According to HSE06, ordered Mg<sub>0.25</sub>Hg<sub>0.25</sub>Zn<sub>0.5</sub>Te (No. 40) has a relative energy E<sub>rel</sub> (reference: I-42m ordering) of 2.693 meV per atom.
According to PBEsol, Hg4SSeTe2 (P1) has a relative energy E<sub>rel</sub> (reference: I-42m ordering) of -3.936 meV per atom.
At the HSE06 level, Cu2CdGeSe4 (C2) (remark: doubtful: it includes the strain energy of another functional's geometry) shows a relative energy E<sub>rel</sub> (reference: I-42m ordering) of 16.02 meV per atom.
At the TM level, ordered Mg<sub>0.25</sub>Hg<sub>0.75</sub>Se (No. 7) (remark: doubtful: it includes the strain energy of another functional's geometry) shows a relative energy E<sub>rel</sub> (reference: I-42m ordering) of -0.686 meV per atom.
At the SCAN+rVV10 level, Li2HgSiSe4 (C2) (remark: doubtful: it includes the strain energy of another functional's geometry) shows a relative energy E<sub>rel</sub> (reference: I-42m ordering) of 1.501 meV per atom.
At the GFN1-xTB (tight binding) level, Cu2MgCl4 (Aem2) shows a relative energy E<sub>rel</sub> (reference: I-42m ordering) of 21.02 meV per atom.
According to r2SCAN, SnIn<sub>2</sub>ZnSb<sub>4</sub> (No. 38) has a relative energy E<sub>rel</sub> (reference: I-42m ordering) of 13.54 meV per atom.
At the HSE06 level, Pt<sub>4</sub>Ti<sub>2</sub>HfSb<sub>4</sub> (No. 5) shows a relative energy E<sub>rel</sub> (reference: I-42m ordering) of -4.053 meV per atom.
At the revTPSS level, ordered MgSn<sub>0.5</sub>Si<sub>0.5</sub>N<sub>2</sub> (No. 40) (remark: doubtful: it includes the strain energy of another functional's geometry) shows a relative energy E<sub>rel</sub> (reference: I-42m ordering) of 36.35 meV per atom.
According to LDA, GaCd<sub>2</sub>AgO<sub>4</sub> (No. 39) (remark: doubtful: it includes the strain energy of another functional's geometry) has a relative energy E<sub>rel</sub> (reference: I-42m ordering) of 24.52 meV per atom.
According to SevenNet-l3i5 (machine-learned potential), Cu2HgSnTe4 (C2) has a relative energy E<sub>rel</sub> (reference: I-42m ordering) of 4.299 meV per atom.
At the PBEsol level, Fe<sub>3</sub>MnN<sub>4</sub> (No. 7) shows a relative energy E<sub>rel</sub> (reference: I-42m ordering) of -5.278 meV per atom.
According to r2SCANh, ordered InP<sub>0.25</sub>As<sub>0.25</sub>Sb<sub>0.5</sub> (No. 5) (remark: doubtful: it includes the strain energy of another functional's geometry) has a relative energy E<sub>rel</sub> (reference: I-42m ordering) of -20.97 meV per atom.
According to CHGNet 0.3.0 (machine-learned potential), MnGaCu<sub>2</sub>Se<sub>4</sub> (No. 39) (remark: not the ground state) has a relative energy E<sub>rel</sub> (reference: I-42m ordering) of 6.499 meV per atom.
According to LDA, Cd4AsSe2I (Aem2) (remark: doubtful: it includes the strain energy of another functional's geometry) has a relative energy E<sub>rel</sub> (reference: I-42m ordering) of 2.838 meV per atom.
According to r2SCAN, In<sub>2</sub>CuAgS<sub>4</sub> (No. 1) has a relative energy E<sub>rel</sub> (reference: I-42m ordering) of 32.86 meV per atom.
At the r2SCAN+SOC level, Cu2CdSnTe4 (P1) (remark: doubtful: it includes the strain energy of another functional's geometry) shows a relative energy E<sub>rel</sub> (reference: I-42m ordering) of 52.50 meV per atom.
At the vdW-DF-cx level, GaZn<sub>2</sub>AgO<sub>4</sub> (No. 40) (remark: doubtful: it includes the strain energy of another functional's geometry) shows a relative energy E<sub>rel</sub> (reference: I-42m ordering) of 44.15 meV per atom.
According to vdW-DF3-opt2, SnIn<sub>2</sub>MgAs<sub>4</sub> (No. 39) (remark: doubtful: it includes the strain energy of another functional's geometry) has a relative energy E<sub>rel</sub> (reference: I-42m ordering) of 8.231 meV per atom.
According to SCAN0, ordered In<sub>0.75</sub>Al<sub>0.25</sub>Sb (No. 7) (remark: doubtful: it includes the strain energy of another functional's geometry) has a relative energy E<sub>rel</sub> (reference: I-42m ordering) of 3.096 meV per atom.
According to PET-OMat-S (machine-learned potential), SnCuAg<sub>2</sub>Te<sub>4</sub> (No. 5) has a relative energy E<sub>rel</sub> (reference: I-42m ordering) of -7.829 meV per atom.
At the LDA level, HgLi<sub>2</sub>Br<sub>4</sub> (No. 40) (remark: doubtful: it includes the strain energy of another functional's geometry) shows a relative energy E<sub>rel</sub> (reference: I-42m ordering) of 16.33 meV per atom.
According to HSE06, BeCu2ZrS4 (P1) has a relative energy E<sub>rel</sub> (reference: I-42m ordering) of -22.79 meV per atom.
According to HSE06, BiAg<sub>3</sub>O<sub>4</sub> (No. 38) (remark: doubtful: it includes the strain energy of another functional's geometry) has a relative energy E<sub>rel</sub> (reference: I-42m ordering) of 72.62 meV per atom.
According to HSE06, CdCu<sub>2</sub>GeS<sub>4</sub> (No. 39) has a relative energy E<sub>rel</sub> (reference: I-42m ordering) of 23.42 meV per atom.
At the PBEsol+D3(BJ) level, Cu2InGaTe4 (Pmm2) (remark: doubtful: it includes the strain energy of another functional's geometry) shows a relative energy E<sub>rel</sub> (reference: I-42m ordering) of 2.160 meV per atom.
According to SevenNet-l3i5 (machine-learned potential), Sn<sub>3</sub>PdP<sub>4</sub> (No. 38) has a relative energy E<sub>rel</sub> (reference: I-42m ordering) of -7.387 meV per atom.
According to HSE06, Cu2ZnGeTe4 (Aem2) (remark: doubtful: it includes the strain energy of another functional's geometry) has a relative energy E<sub>rel</sub> (reference: I-42m ordering) of 3.383 meV per atom.
At the r2SCAN level, Rb2ZnGeSe4 (P4/nbm) shows a relative energy E<sub>rel</sub> (reference: I-42m ordering) of 10.04 meV per atom.
At the PBEsol level, Cu<sub>2</sub>BeSiS<sub>4</sub> (No. 39) shows a relative energy E<sub>rel</sub> (reference: I-42m ordering) of -18.12 meV per atom.
According to r2SCAN+SOC, SnGa<sub>4</sub>Sb<sub>2</sub>Te (No. 8) (remark: doubtful: it includes the strain energy of another functional's geometry) has a relative energy E<sub>rel</sub> (reference: I-42m ordering) of 29.30 meV per atom.
At the PET-OMat-S (machine-learned potential) level, ordered Cd<sub>0.75</sub>Hg<sub>0.25</sub>Te (No. 38) shows a relative energy E<sub>rel</sub> (reference: I-42m ordering) of -0.604 meV per atom.